DFT results

Calculations on BaCs$_{2}$Se$_{4}$Zn$_{2}$ [C2/m, #12] with DFT-PBEsol yield an E$_{form}$ of -1.18 eV per atom. Calculations on CdHfO$_{3}$ (cadmium hafnate) [I4/mcm, #140] with optPBE-vdW yield an E$_{form}$ of -2.67 eV per atom.